Calculated properties

compound	symmetry	system	functional	remark	result
Ga2Al2In3P7	Imm2	-	r2SCAN+D4	-	calculated energy gap 1.88 eV
Sr2CaGaN3	P4/mmm	-	DFT-LDA	-	cell volume per atom 17.3 Å³/atom
Ca2AgZn	P4/mmm	-	DFT-LDA	doubtful	mean Fermi speed 5.105 10⁵ m/s
W3IrPt2	P4/mmm	-	PET-OMat-S (machine-learned potential)	-	c44 185.8 GPa; polycrystalline Poisson's ratio ν (Hill average) 0.278; longitudinal sound speed in the polycrystalline material 4.935 km s⁻¹; transverse acoustic velocity v_T in polycrystalline form 2.737 km s⁻¹; θ_D from the mean sound velocity 364.4 K
chalcopyrite-type zinc tin antimonide	-	(001) biaxial strain, ε = +3.6%	PET-OMAD-S (machine-learned potential)	-	lowest zone-centre optic mode frequency (negative when imaginary) 41.68 cm-1
Ti2InN	C2/m	-	DFT (PBEsol)	-	cell volume per atom 14.1 Å³/atom
Cd2PbS2Te	Imm2	-	WC	-	calculated direct gap E_g,dir 1.599 eV
Mg5CdO6	P-3m1	-	WC	-	calculated direct gap E_g,dir 2.537 eV
CuZnAlSe3	Cm	-	r2SCAN meta-GGA	-	lowest zone-centre optic mode frequency (negative when imaginary) 60.42 cm-1
K2CuIrH6	P-3m1	(0001) biaxial strain, ε = +1%	MACE-MPA-0+D3(BJ) (machine-learned potential)	without LO-TO splitting	highest-frequency Γ mode without LO–TO splitting 1896 cm-1
RbYSe2	R3m	-	HSE06 hybrid DFT	doubtful: it includes the strain energy of another functional's geometry	E_form -1.96 eV atom⁻¹
Hf3TaCN3	Pm-3m	-	HSE06 hybrid DFT	-	E_form -1.41 eV atom⁻¹
Hf2ZrWN4	P3m1	-	HSE12	-	D(E) averaged from about 0.2 eV below to about 0.2 eV above E_F 0.160 states/eV per atom
Ba2LaPdO6	Fm-3m	-	DFT (PBEsol)	-	calculated energy gap 0.00 eV
hafnium monosilicide	Pnma	cell parameters taken from TiSi	HSE06 hybrid DFT	-	D(E) averaged from about 0.2 eV below to about 0.2 eV above E_F 0.119 states/eV per atom
MgZn5S4Se2	P3m1	(0001) biaxial strain, ε = +1%	r2SCAN meta-GGA	-	static relative permittivity 8.7
GaAl2N3	Immm	uniaxial strain ∥ [010]: -0.8%	DFT (PBEsol)	without LO-TO splitting	highest-frequency Γ mode without LO–TO splitting 643 cm-1
SnSi3O8	Cmmm	on the lattice of GeSi3O8	rVV10	-	calculated direct gap E_g,dir 3.853 eV
LaAgSi	I41md	-	HSE06 hybrid DFT	-	calculated energy gap 0.00 eV
Ti2C	P-3m1	-	DFT (PBEsol)	-	lowest zone-centre optic mode frequency (negative when imaginary) 258.0 cm-1
InMnSn	P4/nmm	-	DFT-LDA	-	calculated energy gap 0.00 eV
ZrTi2MoGe2	P4mm	-	HISS	-	D(E) averaged from about 0.2 eV below to about 0.2 eV above E_F 0.425 states/eV per atom
TiPd2O6	P-31m	-	DFT (PBEsol)	-	bulk modulus B 224 GPa
Rb2In2PbSn	P4mm	shear strain of +1.8% between the [001] and [110] directions	HISS	-	energy relative to the unstrained structure 0.190 meV atom⁻¹; shear stress 0.099 GPa